Calculated properties

Se on F's site in rutile MgF2 (P42/mnm) was studied in r2SCAN, where its Bader charge of the Se atom (defect charge +5) equals 2.47 e, its Bader charge of the Se atom (defect charge +4) equals 1.85 e, its Bader charge of the Se atom (defect charge +3) equals 1.23 e, its Bader charge of the Se atom (defect charge +2) equals 0.57 e, its Bader charge of the Se atom (defect charge +1) equals -0.09 e and its Bader charge of the Se atom (defect charge 0) equals -0.75 e.